Computed values

With PET-OMat-S (machine-learned potential), we obtain for Zr2NiSi2 (Immm) a lowest zone-centre optic mode frequency (negative when imaginary) of 152.8 cm^-1.
With PBEsol+SOC, we obtain for NiRh3 (No. 194) (at p = 8 GPa) a magnetic moment per atom of 0.55 Bohr magnetons per atom.
With PBEsol+SOC, we obtain for AgAuCu4Y6 (No. 139) a N(E) within ~0.4 eV of EF of 0.726 states/eV per atom.
Calculations on Au6SnBi (Pmm2) with MS0 yield a N(E) within ~0.2 eV of EF of 0.325 states/eV per atom.
Calculations on arsenic monoselenide (No. 14) with r2SCAN+rVV10 yield a calculated E_gap of 1.33 eV. Measurements on AsSe (amorphous) find an optical gap of 1.55 eV (298 K, photon energy where absorption coefficient is about 8 cm-1, optical transmission).
Calculations on K2S7SeSn4 (No. 1) ((010) in-plane biaxial strain of +1%) with HSE06 yield a calculated minimum direct band gap of 2.869 eV.
With PBEsol, we obtain for Ag4Ga (I-42m) a N(E) within ~0.2 eV of EF of 0.416 states/eV per atom.
Calculations on Pb2Hg3Se2Te3 (C2/m) with r2SCAN-L yield a N(E) within ~0.2 eV of EF of 0.126 states/eV per atom.
With PBEsol, we obtain for CsI6RbSn (No. 129) a frequency of the highest optical mode at Γ in the computed cell of 159.0 cm^-1 and a relative energy E_rel (reference: F-43m ordering) of -0.402 meV atom⁻¹.
With mBJ, we obtain for NaCaIrH6 (P4/nmm) a me* of 0.69 m0.
Calculations on TaMnPd6 (P4/mmm) with PBEsol+DMFT yield a largest long-lived d-shell local moment in the paramagnetic state of 4.155 μ_B and a largest instantaneous d-shell moment m_inst of 4.225 μ_B.
With optB88-vdW, we obtain for mercuric bromide (No. 36) (at p = 4.5 GPa) (remark: without LO-TO splitting) a highest optical phonon frequency at Γ of 186 cm^-1.